DFT results

Within GGA-PBEsol, IrAg7 [Fm-3m] (+3% biaxial strain in the (001) plane) is found to have an electronic DOS in a window of about ±0.2 eV centered on the Fermi energy of 0.400 states/eV per atom, an E(ε) − E(0) of 8.161 meV atom⁻¹ and an average in-plane stress (σxx + σyy)/2 (tensile > 0) of 2.378 GPa.